First-principles data

With PBE+D3, we obtain for the (001) surface plane of BaCO3 (barium carbonate) (Pnma) (thickness t = 8.9 Å) a calculated smallest direct gap of 3.588 eV.

With hybrid DFT (HSE06), we obtain for a 2D sheet of 3R-molybdenum disulphide (R3m) (1-layer-thick film) (remark: doubtful: the step to a band edge, which was taken from another method's bands, may not hold here) a calculated smallest direct gap of 2.405 eV.

Calculations on a 2D sheet of BiSbSeTe2 (C2/m) (1-layer-thick film) with BLYP+D3(BJ) yield a calculated smallest direct gap of 1.148 eV.

With BLYP, we obtain for GeSiCSn(11-20) surface (R3m) (thickness t = 7.5 Å) a calculated smallest direct gap of 0.296 eV.